Simulation summary

Compound & Symmetry & Case & Method & Computed band gap E$_{g}$ [eV] & experimental value \\
\hline
rhombohedral YAgSe$_{2}$ & R$\bar{3}$m & on the lattice of ScAgSe2 & HSE06 & 1.90 & - \\
tetragonal VO$_{2}$ & I4$_{1}$/a & on the lattice of NbO2 & HSE06 & 2.39 & unstrained VO2 (monoclinic, P21/c): band gap = 0.7 eV (low-temperature semiconducting phase) \\